Simulation summary

an O vacancy with added 2 F near the interface of amorphous La2O3 on amorphous HfO2, 0.5 Å into the amorphous HfO2 from interface 1 by TASK (remark: one site in one model; the glass itself may hold the carrier; includes a wider rearrangement of the stack; involves a charge at which the stack's own anions bond to each other; its depth differs with its charge; the same calculation in HSE06 missed its lab check) -> (+3/+2) charge transition level above the VBM of amorphous La2O3 0.24 eV, (+2/0) charge transition level above the VBM of amorphous La2O3 0.21 eV